DFT results

* amorphous Al2O3 with 7.2 OH/nm², reaction [C5H7O2]* + HfCl4 → Cl* + [C5H7O2]HfCl3* at a full inhibitor layer of acetylacetone (enol) (bound by Hacac + OH* → C5H7O2* + H2O; 3.6 per nm²), 1.11 nm² cell: r2SCAN+rVV10 (remark: an unconfirmed saddle; one patch of a glass that a learned potential made; the slab has a lower form) QTAIM charge of the reacting Al atom at the transition state 2.56 e, QTAIM charge of the reacting O atom at the transition state -1.31 e, QTAIM charge of the reacting Hf atom at the transition state 2.56 e, QTAIM charge of the reacting Cl atom at the transition state -0.72 e